cubic yttria (Ia$\bar{3}$, No. 206), $\mathrm{Al_{Y}}$–$\mathrm{Hf_{Y}}$ complex, charge -1, on the Y site with 6 O at 2.25 to 2.33 Å and the Y site with 6 O at 2.28 Å
functional: r2SCAN
Bader charge of O (mean over 2 atoms 4.5 Å from the defect's centre): -1.46 e
Bader charge of O (one atom 4.8 Å from the defect's centre): -1.46 e
Bader charge of Y (one atom 4.9 Å from the defect's centre): 2.19 e